Computed values

## gaseous CF2CFCF2⁺, singlet, cation of: pentafluoroallyl radical
ωB97X-D3(BJ) results
shortest bond distance r(C–F): 1.262 Å
maximum C–F bond length: 1.318 Å
bond length d_C–C: 1.388 Å

## gaseous C2HF3⁻, doublet, anion of: trifluoroethylene
ωB97X-D3(BJ) results
remark: the ion is at best metastable
shortest bond distance r(C–F): 1.395 Å
maximum C–F bond length: 1.416 Å
distance between bonded carbon and hydrogen atoms: 1.091 Å
C–C interatomic distance: 1.430 Å

## gaseous CH2FCHF2⁺, doublet, cation of: 1,1,2-trifluoroethane
ωB97X-D3(BJ) results
shortest bond distance r(C–F): 1.283 Å
maximum C–F bond length: 1.291 Å
shortest bond distance r(C–H): 1.092 Å
maximum C–H bond length: 1.097 Å
C–C interatomic distance: 1.980 Å

## gaseous CF3CH=CF2⁺, doublet, cation of: 1,1,3,3,3-pentafluoropropene
ωB97X-D3(BJ) results
shortest bond distance r(C–F): 1.259 Å
maximum C–F bond length: 1.330 Å
shortest carbon–carbon bond length: 1.417 Å
maximum C-C bond length: 1.532 Å
distance between bonded carbon and hydrogen atoms: 1.087 Å

## gaseous CF3CHO, name: trifluoroacetaldehyde
ωB97X-D3(BJ) results
shortest bond distance r(C–F): 1.325 Å
maximum C–F bond length: 1.344 Å
C–C interatomic distance: 1.544 Å
distance between bonded carbon and hydrogen atoms: 1.105 Å
distance between bonded carbon and oxygen atoms: 1.192 Å

## gaseous C2F5COF⁻, doublet, anion of: pentafluoropropionyl fluoride
ωB97X-D3(BJ) results
shortest bond distance r(C–F): 1.337 Å
maximum C–F bond length: 1.454 Å
shortest carbon–carbon bond length: 1.519 Å
maximum C-C bond length: 1.553 Å
distance between bonded carbon and oxygen atoms: 1.244 Å

## gaseous i-C3F7I, name: heptafluoro-2-iodopropane
ωB97X-D3(BJ) results
shortest bond distance r(C–F): 1.335 Å
maximum C–F bond length: 1.359 Å
bond length d_C–C: 1.552 Å
distance between bonded carbon and iodine atoms: 2.125 Å

## gaseous CF3C≡CF, name: tetrafluoropropyne
ωB97X-D3(BJ) results
shortest bond distance r(C–F): 1.271 Å
maximum C–F bond length: 1.341 Å
shortest carbon–carbon bond length: 1.190 Å
maximum C-C bond length: 1.467 Å

## gaseous 2-C4F8, name: (E)-octafluoro-2-butene
ωB97X-D3(BJ) results
shortest bond distance r(C–F): 1.330 Å
maximum C–F bond length: 1.340 Å
shortest carbon–carbon bond length: 1.327 Å
maximum C-C bond length: 1.517 Å

## gaseous i-C3F7⁺, singlet, cation of: heptafluoroisopropyl radical
ωB97X-D3(BJ) results
shortest bond distance r(C–F): 1.233 Å
maximum C–F bond length: 1.325 Å
bond length d_C–C: 1.571 Å